Computed values

At the DFT-r2SCAN level, a (110) film of Co2ZnSi (about 11 Å thick (on the ordered crystal's own axes), with Ir for the outermost Co) shows a work function of 4.88 eV.
According to DFT-r2SCAN, Co substituting for Mn in MnPd5S (P4/mmm) (1 in 4) has a lattice constant a of 3.931 Å, a lattice constant c of 6.842 Å, a mean distance from the doped site to its 12 nearest neighbours of 2.761 Å and a change in volume per atom of -0.492 %.
According to DFT-PBEsol, MgScZr (I4mm) has a calculated band gap of 0.00 eV.
At the mBEEF level, the Y3PdAl3Si2(10-10) surface (#189) (17.8-Å-thick slab) shows a work function of 2.97 eV.
At the DFT-HSE06 level, a freestanding sheet of MnTa2F12 (#2) (1L) shows a largest spin moment on one atom of 4.457 μB.
At the DFT-r2SCAN level, the CdZnO2(100) surface (#33) (5.9-Å-thick slab) shows a surface energy of 0.90 J/m².
At the DFT-HSE06 level, Ga substituting for Co (next to 12 Co) in Co7Al (Fm-3m) (1 in 28) (remark: doubtful: it includes the strain energy of another functional's geometry) shows a substitution energy of -0.90 eV.
According to MS-B86bl, the thenardite-type cadmium orthosilicate(001) surface (11.8-Å-thick slab) (remark: doubtful: it includes the strain energy of another functional's geometry) has a surface energy of 0.67 J/m².
At the HISS level, HfWTi2O8 (P-4m2) shows a density of states within about 0.4 eV of the Fermi level of 0.128 states/eV per atom.
At the DFT-PBEsol level, NiOsAl4B4 (#83) shows a formation energy of -0.23 eV per atom.
According to HSE12s, the Sr6GeN2(010) surface (#12) (10.5-Å-thick slab) has a density of states within about 0.2 eV of the Fermi level of 0.463 states/eV per atom.
According to PET-OMat-S (machine-learned potential), Al replacing Zn (Al_Zn) (next to 6 Ag and 2 Au) in AuAg5Zn6 (#65) (1/18 substitution) has a substitution energy of -0.16 eV.
According to HISS+SOC, the Ga3As2Sb(110) surface (#36) (4.0-Å-thick slab) has an electron affinity of 3.44 eV.
According to vdW-DF2, a neutral Co interstitial in SrCo2Ga3 (Cmcm) (24-atom cell, from the pure elements) (remark: doubtful: it includes the strain energy of another functional's geometry) has a formation energy of 2.75 eV.
At the mBEEF level, TaRh6Pt5 (Cmmm) shows a density of states within about 0.4 eV of the Fermi level of 1.067 states/eV per atom.
According to AM05, HfTa2Si2 (#127) (remark: doubtful: it includes the strain energy of another functional's geometry) has a formation energy of -0.74 eV per atom.
According to DFT-HSE06, Lu replacing Ba (Lu_Ba) in Ba2LaRuO6 (#2) (doped with 25% lutetium) (remark: not the ground state; doubtful) has a calculated widest gap near the Fermi level of 1.312 eV.
According to HISS, the (001) surface of lacunar spinel V4GeSe8 (F-43m) (15.1 Å film) has a calculated band gap of 0.00 eV.
At the DFT-r2SCAN level, PtTeCl2 (#2) (remark: doubtful) shows a hole mass (harmonic mean over directions) of 1.320 m_e.
At the DFT-r2SCAN level, Pt replacing Si (Pt_Si) in β-NaFeO2-type magnesium silicon nitride (1/8 substitution) shows a net spin moment of the cell of 2 μB and a largest spin moment on one atom of 0.632 μB.
At the HISS level, Cs2MoOBr5 (#107) shows a largest spin moment on one atom of 0.506 μB.
According to DFT-r2SCAN, CaMnIrGe2 (I-4m2) has a density of states within about 0.4 eV of the Fermi level of 0.362 states/eV per atom, a spin polarisation near the Fermi level of 13.24 %, a shear modulus (Hill average) of 58.49 GPa, a Young's modulus (Hill average) of 146.4 GPa, an elastic constant C11 of 164.7 GPa and an elastic constant C12 of 49.35 GPa.
At the PET-OMAD-S (machine-learned potential) level, Pt2SnBi (#59) shows a bulk modulus of 122 GPa.
At the DFT-r2SCAN level, Ti2Co2Ni2GaAl (P-4m2) shows a lattice constant a of 4.134 Å and a lattice constant c of 5.860 Å.